First-principles data

compound, system, method, remark, result
"slab model of the monoclinic HfO2 (-111) surface (P21/c, free-standing, 6 cation layers)", "with 2 H2O taken up on each face, doped with 2 Al for Hf and 1 O vacancy per 44 Å² cell, dopants in the second cation layer", LDA on r2SCAN+rVV10 geometries, not checked against measurements; sensitive to the arrangement of H, change on doping in the vacuum-level step (face near the dopants minus far face) -0.37 eV
"substrate-free HfO2 film with a thickness of 6 cation layers, cut parallel to the (111) plane of the polar Pca21 crystal", "polar axis c, with 1 × (OH⁻ added on the positive face and H⁺ added on the negative face), doped with 1 Ti for Hf per 45 Å² cell, dopants in the outermost cation layer at the polarization's negative face", PBEsol on r2SCAN+rVV10 geometries, not checked against measurements; sensitive to the arrangement of H, change on doping in the vacuum-level step (polarization's positive face minus polarization's negative face) -0.10 eV
a free-standing (111) film of 6 cation layers cut from polar orthorhombic (Pca21) ZrO2, "polar axis c, with 1 × (OH⁻ added on the positive face and H⁺ added on the negative face), doped with 2 Y for Zr and 1 O vacancy per 46 Å² cell, dopants in the middle layers", r2SCAN+rVV10, not checked against measurements; sensitive to the arrangement of H; its sign can depend on which middle layer the dopants took, change on doping in the vacuum-level step (polarization's positive face minus polarization's negative face) 0.60 eV
"slab model of the monoclinic Hf0.5Zr0.5O2 (001) surface (P21/c, free-standing, 6 cation layers)", "Hf and Zr in alternate planes, 2×1 cell, bare, doped with 1 Zn for Hf and 1 O vacancy per 53 Å² cell, dopants in the middle layers", PBEsol on r2SCAN+rVV10 geometries, not checked against measurements; its sign can depend on which middle layer the dopants took, change on doping in the vacuum-level step (face with the higher vacuum level before doping minus face with the lower vacuum level before doping) 0.24 eV
freestanding GaN thin film with (0001) orientation and 7 cation layers derived from the wurtzite structure (P63mc), "2×2 cell, with 3 × (OH⁻ added on the positive face and H⁺ added on the negative face), doped with 1 Al for Ga per 35 Å² cell, dopants in the middle layers", PBEsol on r2SCAN+rVV10 geometries, not checked against measurements; sensitive to the arrangement of H; its sign can depend on which middle layer the dopants took, change on doping in the vacuum-level step (polarization's positive face minus polarization's negative face) 0.05 eV
a free-standing (111) film of 6 cation layers cut from polar orthorhombic (Pca21) Hf0.5Zr0.5O2, "polar axis c, Hf and Zr in alternate planes, 1×2 cell, with 2 × (OH⁻ added on the positive face and H⁺ added on the negative face), doped with 2 Y for Hf and 1 O vacancy per 91 Å² cell, dopants in the outermost cation layer at the polarization's positive face", PBEsol on r2SCAN+rVV10 geometries, not checked against measurements; includes a lasting rearrangement of the host; sensitive to the arrangement of H, change on doping in the vacuum-level step (polarization's positive face minus polarization's negative face) -0.23 eV
"substrate-free ZrO2 film with a thickness of 6 cation layers, cut parallel to the (001) plane of the polar Pca21 crystal", "polar axis c, 1×2 cell, with 2 × (OH⁻ added on the positive face and H⁺ added on the negative face), doped with 2 Lu for Zr and 1 O vacancy per 53 Å² cell, dopants in the outermost cation layer at the polarization's positive face", LDA on r2SCAN+rVV10 geometries, not checked against measurements; sensitive to the arrangement of H, change on doping in the vacuum-level step (polarization's positive face minus polarization's negative face) 0.51 eV
"substrate-free ZrO2 film with a thickness of 6 cation layers, cut parallel to the (111) plane of the polar Pca21 crystal", "polar axis c, with 1 × (OH⁻ added on the positive face and H⁺ added on the negative face), doped with 1 Ti for Zr per 46 Å² cell, dopants in the outermost cation layer at the polarization's positive face", r2SCAN on r2SCAN+rVV10 geometries, not checked against measurements; sensitive to the arrangement of H, change on doping in the vacuum-level step (polarization's positive face minus polarization's negative face) 0.10 eV
"substrate-free Hf0.5Zr0.5O2 film with a thickness of 6 cation layers, cut parallel to the (111) plane of the polar Pca21 crystal", "polar axis c, Hf and Zr in alternate planes, 1×2 cell, with 2 × (OH⁻ added on the positive face and H⁺ added on the negative face), doped with 1 Si for Hf per 91 Å² cell, dopants in the outermost cation layer at the polarization's positive face", r2SCAN on r2SCAN+rVV10 geometries, not checked against measurements; includes a lasting rearrangement of the host; sensitive to the arrangement of H, change on doping in the vacuum-level step (polarization's positive face minus polarization's negative face) -0.08 eV